Bi2Na5H (Immm) was studied in DFT (r2SCAN), where its cell volume per atom equals 27.6 Å3/atom.
Bi2PbSe4 (R3m) was studied in r2SCAN+rVV10, where its density ρ equals 7.63 g cm⁻³, its E_compound − E_competing phases equals 46 meV/atom, its cohesion energy equals 3.17 eV per atom and its DOS at E_F equals 0.00 per eV per atom.
CdAlCl4 (P-1) was studied in HSE06+D3, where its formation enthalpy equals -1.47 eV per atom.
HfTiMo (P3m1) was studied in DFT (r2SCAN), where its density ρ equals 9.99 g cm⁻³, its E_compound − E_competing phases equals 86 meV/atom, its cohesion energy equals 5.56 eV per atom and its DOS at E_F equals 0.85 per eV per atom.
Within DFT (r2SCAN), FeTaP (Pnma) is found to have a formation enthalpy of -0.73 eV per atom.
Within r2SCAN+rVV10, SnLa3B (Pm-3m) is found to have a cell volume per atom of 29.8 Å3/atom.
Be3NiSc3Si2 (P-62m) was studied in a learned potential, which relaxed it where DFT didn't, where its MLIP-relaxed volume equals 14.22 Å3/atom, its MLFF formation energy at the MLFF-optimized geometry equals -0.522 eV per atom and its distance to the convex hull for the structure optimised solely with a machine-learnt potential equals 70 meV/atom.
Within r2SCAN+rVV10, PbSb2O6-type CaSb2O6 (P-31m) is found to have a density ρ of 5.30 g cm⁻³, an E_compound − E_competing phases of -65 meV/atom and a cohesion energy of 4.90 eV per atom.
Ga2CaAs2 (P63/mmc) was studied in r2SCAN+rVV10, where its formation enthalpy equals -0.78 eV per atom.
Within r2SCAN+rVV10, PtSeI (P42/mmc) is found to have a net magnetization of 0.00 μB per atom.
In4TiLi (Pmmm) was studied in DFT (r2SCAN), where its cell volume per atom equals 21.7 Å3/atom.
Within hybrid DFT (HSE06), ReLiO4 (P2/c) is found to have a calculated band-gap energy of 3.85 eV.